DFT results

1. KZn2(BO3)Cl2 (R32, No. 155), electrons as charge carriers: HSE06+SOC Seebeck coefficient at 300 K (doping 1e+18 per cm³) -402 μV/K, Seebeck coefficient at 300 K (doping 1e+19 per cm³) -212 μV/K, Seebeck coefficient at 300 K (doping 1e+20 per cm³) -68 μV/K